Within r2SCAN meta-GGA, GaY4PS2 [P2/m] is found to have an average imaginary part of the interband relative permittivity (800–2500 nm) of 20.
Within r2SCAN meta-GGA, hcp palladium [P63/mmc] is found to have an average imaginary part of the interband relative permittivity (800–2500 nm) of 41.
Within r2SCAN meta-GGA, ordered SrGa3.5Al0.5 [P-4m2] is found to have an average imaginary part of the interband relative permittivity (800–2500 nm) of 22.
Within r2SCAN meta-GGA, magnesium rhodium germanide (MgRh2Ge) [P4/mmm] is found to have an average imaginary part of the interband relative permittivity (800–2500 nm) of 26.
Within r2SCAN meta-GGA, molybdenum phosphide (Mo3P2) [Pnma] is found to have an average imaginary part of the interband relative permittivity (800–2500 nm) of 44.
Ru5ZnAl6 intermetallic [Immm] was studied in r2SCAN meta-GGA, where its average imaginary part of the interband relative permittivity (800–2500 nm) equals 29.
Within r2SCAN meta-GGA, Ag4Au3Ga intermetallic [Immm] is found to have an average imaginary part of the interband relative permittivity (800–2500 nm) of 31.
Within r2SCAN meta-GGA, ZrCoGa5 intermetallic [P4/mmm] is found to have an average imaginary part of the interband relative permittivity (800–2500 nm) of 24.
Mg3Ir4Ga4 intermetallic [Immm] was studied in r2SCAN meta-GGA, where its average imaginary part of the interband relative permittivity (800–2500 nm) equals 39.
ZrIr intermetallic [P21/m] was studied in r2SCAN meta-GGA, where its average imaginary part of the interband relative permittivity (800–2500 nm) equals 34.
Within r2SCAN meta-GGA, YRhSn [Pnma] is found to have an average imaginary part of the interband relative permittivity (800–2500 nm) of 32.
Within r2SCAN meta-GGA, MgZrBi intermetallic [P4/nmm] is found to have an average imaginary part of the interband relative permittivity (800–2500 nm) of 4.1.
Within r2SCAN meta-GGA, Mn2As [P4/nmm] is found to have an average imaginary part of the interband relative permittivity (800–2500 nm) of 17.
Within r2SCAN meta-GGA, lanthanum gallium germanide (La3Ga3Ge2) [Cmcm] is found to have an average imaginary part of the interband relative permittivity (800–2500 nm) of 30.
Within r2SCAN meta-GGA, V2Nb2GeSi [P4mm] is found to have an average imaginary part of the interband relative permittivity (800–2500 nm) of 43.
NbRu2Au intermetallic [P4/mmm] was studied in r2SCAN meta-GGA, where its average imaginary part of the interband relative permittivity (800–2500 nm) equals 36.